Relaxed structures from a DFT study of Sn on Si's site next to Zr on Si's site in SiO2 (P3221)

They can include metastable forms, forms that only their symmetry keeps from distorting, and reference structures, such as a clean host or a free molecule. Many lattices were held, and may come from another functional. Learned potentials proposed many of the starting structures, and made any amorphous part.

A supercell with the defect (96 O, 46 Si, 1 Sn and 1 Zr atoms, charge +1, net moment 1 μB), relaxed in HSE06:
144
Lattice="-12.2981 4.2602 0 -2.4596 -12.7805 0 7.3788 4.2602 10.8321" pbc="T T T"
Si -6.044 -2.002 0.02
Si -1.138 -1.929 0.107
Si -8.513 2.299 0.054
O -11.961 -5.859 0.544
O -4.618 -10.268 0.63
O -2.24 -6.098 0.624
O -7.149 -5.941 0.619
O -9.479 -2.033 0.565
O -4.601 -1.732 0.671
O -7.077 2.52 0.753
O -12.013 2.642 0.791
O -12.044 -2.473 1.048
O -2.106 -10.902 1.099
O -4.715 -6.766 1.145
O -9.577 -6.708 1.166
O -7.019 -2.592 1.17
O -2.16 -2.506 1.213
O -9.561 1.818 1.178
O -4.599 1.764 1.171
Si -3.565 -10.765 1.749
Si -6.165 -6.499 1.78
Si -1.185 -6.519 1.767
Si -11.048 -6.436 1.751
Si -8.484 -2.392 1.792
Si -3.617 -2.24 1.843
Si -6.038 1.956 1.852
Si -10.979 2.067 1.891
O -11.673 -7.809 2.302
O -1.503 0.547 2.288
O -6.734 -7.88 2.385
O -1.624 -7.911 2.442
O -6.512 0.522 2.421
O -8.995 -3.732 2.509
O -4.188 -3.591 2.502
O 0.772 -3.583 2.49
O -1.084 -5.374 2.895
O -8.482 -1.184 2.855
O -3.494 -9.687 2.954
O -10.979 -5.377 2.961
O -6.044 -5.413 2.961
O -3.488 -1.094 2.972
O 1.464 -1.147 3.115
O -5.954 3.003 3.097
Si -7.528 -0.075 3.524
Si -2.447 0.019 3.484
Si -7.505 -8.546 3.633
Si -2.576 -8.524 3.597
Si -9.992 -4.304 3.647
Si -5.119 -4.278 3.625
Si -0.171 -4.254 3.612
Si -9.981 4.391 3.598
O -3.259 1.303 3.999
O -8.455 1.108 4.092
O -3.531 -7.37 4.189
O 1.336 1.236 4.241
O -8.459 -7.469 4.346
O -6.111 -3.2 4.297
O -1.124 -3.152 4.309
O -10.903 -3.13 4.26
O -1.541 -0.578 4.678
O -3.983 3.693 4.727
O -8.901 4.016 4.741
O -1.655 -9.077 4.804
O -9.108 -4.972 4.812
O -4.17 -4.898 4.773
O 0.76 -4.908 4.754
O -6.692 -0.696 4.756
Si -3.328 2.319 5.236
Si -3.626 -6.287 5.381
Si 1.275 -6.276 5.419
Si -6.193 -2.067 5.432
Si -1.114 -1.955 5.391
Si 1.361 2.329 5.429
Si -8.548 -6.323 5.48
Sn -8.339 2.368 5.515
O -1.911 2.607 5.946
O -4.722 -1.789 6.033
O 0.352 -1.784 6.035
O 2.835 2.542 6.044
O -7.095 -6.025 6.103
O -2.186 -6.039 6.056
O -9.579 -1.776 6.096
O -6.517 2.642 6.309
O -4.21 1.561 6.356
O -4.628 -6.825 6.523
O 0.266 -6.765 6.575
O -7.157 -2.532 6.639
O -2.168 -2.27 6.581
O 0.441 1.824 6.663
O -7.068 5.955 6.662
O 2.779 -2.499 6.877
Si -6.037 -6.499 7.221
Si -1.186 -6.526 7.224
Si -3.65 -2.133 7.17
Si 3.749 1.955 7.242
Si -1.042 2.094 7.207
Si -8.64 -2.382 7.256
Si 1.248 -2.249 7.298
O -6.962 0.364 7.711
O 3.132 -8.062 7.799
O 3.178 0.541 7.789
O -1.621 0.718 7.844
O -1.668 -7.905 7.899
O 0.688 -3.634 7.883
Zr -5.329 1.382 7.871
O -4.093 4.935 7.943
O -4.005 -3.472 7.968
O -3.724 -0.816 8.181
O -5.864 -5.328 8.316
O -1.148 -5.407 8.388
O 1.203 -1.096 8.43
O -1.095 3.172 8.402
O 3.783 2.996 8.48
O 3.63 -5.658 8.551
O -5.761 3.047 8.737
Si -2.598 0.094 8.94
Si 4.531 -4.419 9.015
Si -0.211 -4.281 9.048
Si -4.975 -4.204 9.037
Si 2.26 -0.02 9.004
Si 2.251 -8.594 9.051
Si -0.139 4.287 9.075
Si -4.925 4.356 9.189
O -3.645 1.284 9.488
O 1.348 -7.413 9.672
O 3.692 -3.244 9.707
O -5.957 -3.092 9.658
O -1.14 -3.134 9.697
O 1.42 1.175 9.666
O -1.05 5.436 9.731
O -5.895 5.462 9.799
O -6.574 -0.573 10.05
O 3.22 -0.694 10.111
O -1.818 -0.641 10.113
O 0.75 -4.906 10.178
O -4.068 -4.84 10.204
O 0.761 3.631 10.241
O 5.683 3.659 10.226
O -3.885 3.803 10.314
Si 1.304 -6.276 10.82
Si 3.681 -2.066 10.813
Si -1.214 -1.985 10.816
Si -6.036 -1.925 10.763
Si -3.582 2.316 10.83
